DFT results

[r²SCAN+rVV10//rev-vdW-DF2] PF3 adsorbed on Ru(0001) precovered with 2.5 I per nm², 1.59 nm² cell (remark: the same calculation in rev-vdW-DF2 missed its lab check on clean surfaces; the layer rearranges into a lower form than its reference; the search may have missed a lower arrangement of the layer; the clean surface's cell may differ in width): E_ads − E_ads(clean surface), positive if weaker = -0.06 eV
[r²SCAN+rVV10//rev-vdW-DF2] adsorbed MoOBr2 on Mo(110) with preadsorbed O at 8.0 atoms/nm², simulation cell of 1.12 nm² in the surface plane (remark: the same calculation in rev-vdW-DF2 missed its lab check on clean surfaces; an adsorbed state may be short-lived): E_ads − E_ads(clean surface), positive if weaker = 1.45 eV
[optB88-vdW//rev-vdW-DF2] CO2 on Al/Ni-terminated NiAl(110) with 8.5 preadsorbed CO per nm², simulation cell of 0.94 nm² in the surface plane (remark: the same calculation in rev-vdW-DF2 missed its lab check on clean surfaces; it binds differently on the clean surface): E_ads − E_ads(clean surface), positive if weaker = 0.46 eV
[rev-vdW-DF2] RhCp(CO)2 adsorbed on Rh(111) precovered with 5.1 O per nm², simulation cell of 1.57 nm² in the surface plane (remark: this method missed its lab check on clean surfaces; it may split as it lands): E_ads − E_ads(clean surface), positive if weaker = 0.44 eV